Computed values

## AgInSn2 (P4/mmm), Pb substituting for Ag, 1 in 9
r2SCAN results
remark: doubtful: the k-mesh, or the interpolation on it, may be too coarse
lattice constant a: 3.352 Å
cell parameter along the c axis: 8.835 Å
lattice volume change on a per-atom basis: 1.256 %

## hexagonal Zr₃C₂Si (P6₃/mmc, #194)
PBEsol results
DOS within ~0.4 eV of EF: 0.285 states/eV per atom